When monoclinic Nb2SiTe4 (#10) is calculated with r2SCAN+rVV10, the permittivity at 633 nm (ε1) is 14 and the permittivity at 633 nm (ε2) is 11.